DFT results

Within r2SCAN, substitutional calcium on the barium site in barium gold tin antimonide Ba₂Au₄Sn₃Sb (space group C222, no. 21) (1 in 6) (remark: doubtful: it includes the strain energy of another functional's geometry) is found to have a substitution energy of 0.8 eV.
Substitutional germanium on the gallium site in D03 Fe₃Ga (space group Fm3̄m, no. 225) (1 in 8) was studied in PBEsol, where its substitution energy equals -0.2 eV.
Within PET-OMAD-S (machine-learned potential), Bi substituting for Ge in Ni5GeSi (space group P4/mmm) (1 in 4) is found to have a substitution energy of 2.0 eV.
S substituting for O (site 1 of 4) in GaNbO4 (space group C2/m) (1 in 24) was studied in PBEsol, where its substitution energy equals 4.0 eV.
Within PBEsol, substitutional phosphorus on the tellurium site in Sn₂AsTe (space group R3̄m, no. 166) (1 in 7) is found to have a substitution energy of 0.7 eV.
Substitutional strontium on the calcium site in Ca-Cu-In compound CaCuIn₂ (space group Cmcm, no. 63) (1 in 8) was studied in PBEsol, where its substitution energy equals 0.2 eV.
Within rVV10, substitutional titanium on the vanadium site in vanadium cadmium chloride V₂CdCl₆ (space group C2/m, no. 12) (1 in 6) (remark: not the ground state) is found to have a substitution energy of -0.6 eV.
Within OFR2, substitutional germanium on the indium site in Mg-In compound Mg₃In (space group P6₃/mmc, no. 194) (1 in 12) (remark: doubtful: it includes the strain energy of another functional's geometry) is found to have a substitution energy of 0.2 eV.
Substitutional bromine on the sulfur site in BSF (space group P2₁/m, no. 11) (1 in 16) was studied in rev-vdW-DF2 (remark: doubtful: it includes the strain energy of another functional's geometry), where its substitution energy equals 2.1 eV.
Substitutional gallium on the mercury site in magnesium cadmium mercury telluride MgCdHg₂Te₄ (space group I4̄2m, no. 121) (1 in 8) was studied in SevenNet-l3i5 (machine-learned potential), where its substitution energy equals -0.2 eV.
Substitutional copper on the palladium site (4-fold site) in lanthanum palladium silver phosphide La₂Pd₃AgP₄ (space group C222, no. 21) (1 in 9) was studied in r²SCAN+SOC (remark: doubtful: it includes the strain energy of another functional's geometry), where its substitution energy equals 0.8 eV.
Within LDA, substitutional platinum on the silver site (site 4 of 5) in Ag-Al compound Ag₅Al₇ (space group Pm, no. 6) (1 in 10) (remark: doubtful: it includes the strain energy of another functional's geometry) is found to have a substitution energy of -2.0 eV.
Within r2SCAN, substitutional tin on the beryllium site in zinc-blende beryllium selenide (1 in 16) is found to have a substitution energy of 3.8 eV.
Within r2SCAN, substitutional zirconium on the zinc site in Cu₂ZnGeTe₄ (space group I4̄, no. 82) (1 in 4) is found to have a substitution energy of 0.2 eV.
Al substituting for Ga (next to 3 As and 1 P) in Ga7P4As3 (space group Imm2) (1 in 14) was studied in TM (remark: doubtful: it includes the strain energy of another functional's geometry), where its substitution energy equals -0.2 eV.
Within r2SCAN, substitutional cadmium on the mercury site in mercury zinc sulfide HgZnS₂ (space group P4̄m2, no. 115) (1 in 8) is found to have a substitution energy of -1.2 eV.
Within r2SCAN, substitutional sodium on the calcium site in calcium gallate (space group Fd3̄m, no. 227) (1 in 4) is found to have a substitution energy of 4.8 eV.
Within PBEsol, substitutional cadmium on the tin site (site 3 of 3) in Sr-Mg-Pt-Sn compound Sr₂MgPt₂Sn₃ (space group Cm, no. 8) (1 in 12) is found to have a substitution energy of 0.7 eV.
Within PET-OMAD-S (machine-learned potential), Sb substituting for Ti in CaTi2O4 (space group Cmcm) (1 in 12) is found to have a substitution energy of 6.1 eV.
Within PET-OMat-S (machine-learned potential), substitutional sodium on the calcium site in barium calcium bismuth oxide Ba₂CaBiO₆ (space group R3̄, no. 148) (1 in 4) is found to have a substitution energy of 4.8 eV.
Substitutional gold on the tin site in Cu-Sn compound Cu₃Sn (space group P6₃/mmc, no. 194) (1 in 6) was studied in optB86b-vdW (remark: doubtful: it includes the strain energy of another functional's geometry), where its substitution energy equals 0.0 eV.
Substitutional bismuth on the sulfur site (next to 3 Pt) in Sn₂PtS₂Se₄ (space group P3m1, no. 156) (1 in 8) was studied in rVV10, where its substitution energy equals 0.3 eV.
Substitutional boron on the carbon site in Zr₄CN₃ (space group P1̄, no. 2) (1 in 4) was studied in r2SCAN, where its substitution energy equals 1.0 eV.
Within PET-OMAD-S (machine-learned potential), substitutional gallium on the tin site in silver tin selenide Ag₄Sn₂Se₅ (space group C2/m, no. 12) (1 in 6) is found to have a substitution energy of 0.2 eV.